Calculated properties

At the r2SCAN+D3(BJ) level, trigonal SnVS3Se (P3m1, trigonal) shows a formation energy of -0.74 eV per atom.
According to vdW-DF2, rhombohedral Al2In5As4Sb3 (R3m, rhombohedral) (remark: doubtful: it includes the strain energy of another functional's geometry) has a formation energy of -0.17 eV per atom.
According to RPA@r2SCAN, TaZrB4 (P6/mmm) has a formation energy of -0.88 eV per atom.
At the GGA-PBEsol level, rhombohedral CuSr2O2Cl (R-3m, rhombohedral) shows a formation energy of -2.21 eV per atom.
According to r²SCAN, CsKSb2STe2Se (P1) has a formation energy of -0.72 eV per atom.
According to r2SCAN+D3(BJ)-ATM, tetragonal Ga2Se2Te (I41md, tetragonal) (remark: doubtful: it includes the strain energy of another functional's geometry) has a formation energy of -0.61 eV per atom.
At the r²SCAN level, monoclinic AlGa2AuSb4 (C2/m, monoclinic) shows a formation energy of 0.07 eV per atom.
At the r²SCAN level, Ta2PtPd (Amm2) shows a formation energy of -0.39 eV per atom.
According to RPA@r2SCAN, rhombohedral ZrScPSe (R3m, rhombohedral) has a formation energy of -1.59 eV per atom.
At the optB86b-vdW level, orthorhombic InPt2Y2 (Immm, orthorhombic) (remark: doubtful: it includes the strain energy of another functional's geometry) shows a formation energy of -1.04 eV per atom.
According to PET-OMAD-S+D3(BJ) (machine-learned potential), Ba2CdH6 (Fm-3m) has a formation energy of -0.40 eV per atom.
At the PET-OMat-S (machine-learned potential) level, rhombohedral InYSSe (R3m, rhombohedral) shows a formation energy of -1.36 eV per atom.
At the optB88-vdW level, tetragonal Sn3CuBa (I4mm, tetragonal) shows a formation energy of -0.43 eV per atom.
At the LAK level, monoclinic Ge2BiSbSe5 (Cm, monoclinic) (remark: doubtful: it includes the strain energy of another functional's geometry) shows a formation energy of -0.13 eV per atom.
At the PET-OMat-S (machine-learned potential) level, Ba2H2BrCl3 (Pm) shows a formation energy of -1.98 eV per atom.
At the MACE-MPA-0 (machine-learned potential) level, CaCuC2 (Amm2) shows a formation energy of -0.02 eV per atom.
At the r²SCAN level, Al4SnSiSe2 (I-4) shows a formation energy of -0.32 eV per atom.
According to HSE06+D3(BJ), rhombohedral Pt2HfSe6 (R-3, rhombohedral) has a formation energy of -0.74 eV per atom.
At the PBEsol+D3 level, tetragonal Ga2SiSe (I-42d, tetragonal) shows a formation energy of -0.25 eV per atom.
At the GGA-PBEsol level, Rb2TiCl6 (P-3m1) shows a formation energy of -1.88 eV per atom. In experiments on Rb2TiCl6 (Fm-3m), the formation enthalpy is -1767 kJ/mol.
At the HSE level, rhombohedral Mo2Ti3 (R-3m, rhombohedral) shows a formation energy of -0.09 eV per atom.
At the PET-MAD-S 1.6 (machine-learned potential) level, cubic CuRhIrSi (F-43m, cubic) shows a formation energy of -0.49 eV per atom.
At the PET-OMat-S (machine-learned potential) level, monoclinic Pb4Se2STe (Pm, monoclinic) shows a formation energy of -0.43 eV per atom.
At the MACE-MPA-0 (machine-learned potential) level, LaSnC (P4/nmm) shows a formation energy of 0.29 eV per atom.